DFT results

Task: estimate the DFT (PBE) result for PrFe$_{2}$B$_{6}$ in No. 65 (remark: 4f moments left out).
Answer: magnetization M 0.00 Bohr magnetons per atom

Q: What does r²SCAN0 give for clinoenstatite (MgSiO$_{3}$) in No. 14?
A: The calculated electronic band gap is 8.11 eV.
Experimentally, MgSiO3 (enstatite, Pbca) has a band gap of 8.8 eV (300 K, normal-incidence specular reflectance).

Task: estimate the DFT (r2SCAN) result for TlCl$_{2}$ in No. 136.
Answer: magnetization M 0.00 Bohr magnetons per atom

Q: What does r²SCAN+rVV10 give for La$_{3}$SbSe$_{3}$ in No. 161?
A: The E$_{form}$ is -2.12 eV per atom.